Computed values

| formula | space group | functional | remark | result |
|---|---|---|---|---|
| Pt2SSe2Te | P3m1 | LDA | doubtful: it relaxed to a cell whose proportions differ from the given one's by over 8% | mean atomic volume 19.7 Å³ per atom |
| MgZn3Hg2O6 | Pm | SevenNet-l3i5+D3(BJ) (machine-learned potential) | - | mean atomic volume 12.2 Å³ per atom |
| SnBi4O7 | P-3m1 | r2SCAN+rVV10 | without LO-TO splitting | highest optical phonon frequency at Γ 388 cm⁻¹ |
| Cs2OsO2F4 | C2/m | SevenNet-l3i5+D3(BJ) (machine-learned potential) | - | formation energy from the elements -2.09 eV/atom |
| Cu2InBS4 | I-4 | PBEsol | - | arithmetic mean of the Voigt and Reuss shear moduli 37.98 GPa; Hill Young's modulus EH 100.7 GPa; highest phonon frequency at q = 0 for the cell used in the calculation 595.1 cm⁻¹; E_mix (ref. CuInS2 and CuBS2, both I-42d) 27.18 meV per atom; Poisson's ratio νH in the Hill approximation 0.325; longitudinal wave speed cL in a polycrystal 5.628 km s⁻¹ |
| CuAl2-type Ta2Ni | I4/mcm | BEEF-vdW | without LO-TO splitting | highest optical phonon frequency at Γ 335 cm⁻¹ |
| Cr2MoRh6Pt3 | C2/m | GAM | - | magnetization M 0.35 μ_B/atom |
| GeHfO3 | R3m | r2SCAN | - | mean atomic volume 13.9 Å³ per atom |